At the HSE06 level, CaLaMnNbO6 (space group Pc) shows a calculated band gap of 3.28 eV. At the the Bethe-Salpeter equation for an X-ray absorption spectrum (on r2SCAN's bands) level, Ag2CdSnSeS3 (space group Cm) shows a cross-section at the first peak of the S K edge by the Bethe-Salpeter equation of 0.15 Mb. According to r2SCAN, the platinum selenide Pt2Se3 (space group C2/m) has a shear modulus of 16 GPa and a Young's modulus of 44 GPa. According to r2SCAN, with independent particles, Ca6BiO8 (space group Fm-3m) has a film's extinction coefficient k at 365 nm of 0.18 and a film's refractive index n at 365 nm of 1.95. At the Boltzmann equation in r2SCAN+U level, CuMg2V2O8 (space group P21/c) shows a share of the lattice thermal conductivity that is tunnelling between modes at 300 K by the Boltzmann equation in r2SCAN+U of 7.58 % and a mean width of the phonons, as a share of their frequency, in r2SCAN+U at 300 K of 1.6 %. According to r2SCAN, for the best-conducting or the mean polarisation, the ruthenium iridium oxide Ru3IrO8 (space group Immm) (remark: above a zero of ε1 at 0.43 eV that is too damped to count) has an energy of the lowest plasmon for the best-conducting or the mean polarisation of 10.52 eV. At the r2SCAN's bands fitted to HSE06's (with spin-orbit coupling) level, SrCu2GeSe4 (space group Ama2) (temperature: 600, bands: hse06, doping: 19) shows a band gap of the bands used, in HSE06 with spin-orbit coupling, negative for an overlap of 1.70 eV. According to r2SCANh, the bismuth indium oxide Bi3InO6 (space group Cmc21) has a calculated least direct gap of 3.22 eV, a calculated band gap with spin-orbit coupling of 2.81 eV, a density of 8.75 g/cm³ and an energy above competing phases of 94 meV/atom.